Calculated properties

With r2SCAN with HSE06 band edges, we obtain for interstitial Ar in wurtzite GaN (space group P63mc) (in the growth that favours it most, with chemical potentials relative to the elements of 0 eV for Ar) (remark: a lower state may be missing; not checked against measurements) a defect formation energy at the valence band maximum (q = +2) of 7.89 eV, a defect formation energy at the valence band maximum (q = +1) of 8.45 eV, a defect formation energy at the valence band maximum (q = 0) of 9.91 eV and a formation energy (EF = Eg/2) of 9.91 eV.
Calculations on thermal ALD of TiSi2 on Si-terminated C49-TiSi2(021) (axes a < c < b) from TiBr4, then Si3H8 (doses: 10 Pa for 2 s then 100 Pa for 10 s, with 5 s purges) with a mean-field microkinetic model on rev-vdW-DF2 (worse than guessing on published processes) (remark: this model missed its lab check; some by-products' volatility is assumed; self-limited growth) yield a net growth per cycle (GPC) of Si at 300 °C of 1.6 atoms/nm², a net growth per cycle (GPC) of Ti at 300 °C of 0.80 atoms/nm², a net growth per cycle (GPC) of Si at 400 °C of 3.4 atoms/nm² and a net growth per cycle (GPC) of Ti at 400 °C of 1.7 atoms/nm².
Calculations on a Ga atom (bonded to 5 O; to 4 O without the defect; 3.42 Å from the defect) at an O vacancy (charge 0; the missing O was bonded to 2 In, 1 Ga and 1 Zn; nearest metals In at 1.5 Å, In at 1.7 Å, Ga at 2.3 Å, Zn at 2.9 Å and Ga at 3.4 Å) in amorphous phase of In-Ga-Zn-O with 3:1:2 cation stoichiometry with DFT-r2SCAN (remark: such values missed their lab check; a learned potential made the glass; includes a lasting rearrangement of the glass) yield a ⁷¹Ga QCC (C_Q) of 17.6 MHz and an asymmetry parameter of the nuclear quadrupole interaction of 0.37.
With DFT-r2SCAN, we obtain for an O atom (bonded to 2 Ga and 1 Zn; 2.75 Å from the defect) at interstitial H (charge -1; as H on metal; nearest metals Ga at 1.6 Å, Ga at 2.2 Å, Ga at 3.0 Å, Zn at 3.1 Å and Zn at 3.3 Å) in amorphous Ga-Zn-O with Ga:Zn = 1:1 (remark: such values missed their lab check; a learned potential made the glass; usually not the lowest form at this charge) an oxygen-17 quadrupolar coupling C_Q of 5.50 MHz and an asymmetry parameter of the nuclear quadrupole interaction of 0.37.
Calculations on the gas-phase dissociation InMe(OEt)⁻ → In(OEt)⁻ + CH3 with ωB97M-V//ωB97X-D3(BJ) (remark: not checked against measurements) yield a 0 K dissociation energy of 2.28 eV.
With DFT-PBEsol, we obtain for AlN (wurtzite), Ca content 16.7% and Si content 16.7% of cation sites (0 GPa, Al32Ca8Si8N48 quasirandom supercell, single configuration, one polar domain) (remark: the same calculation in r2SCAN+rVV10 missed its lab check; functionals disagree widely) a piezoelectric strain coefficient d33 of 6.5 pm/V and an effective thin-film piezoelectric constant d33,f, clamped in plane, along c of 4.30 pm/V.
Calculations on SiH2OC(CH3)(CHC(CH3)(O)) adsorbed on Ir(211) with RPBE//rev-vdW-DF2 (remark: the same calculation in rev-vdW-DF2 missed its lab check; a pose with a barely broken bond is lower; some starts fell apart, so it may be short-lived) yield an energy of formation from CH4(g), H2O(g), SiH4(g) and H2(g) of 4.13 eV.
With r2SCAN-D4/SMD//B3LYP-D4, we obtain for the aqueous cleavage of the Si-C bond of SiF3-CH2SiH3 (a cluster model of SiC or SiCO) by water (3 further explicit waters, in pure water, associative path) (remark: this method missed its lab check; the change with temperature is unreliable) a log10 of the pseudo-first-order Eyring rate constant per bond in s⁻¹ at 80 °C in pure water of -8.0 and a log10 of the pseudo-first-order Eyring rate constant per bond in s⁻¹ at 160 °C in pure water of -5.7.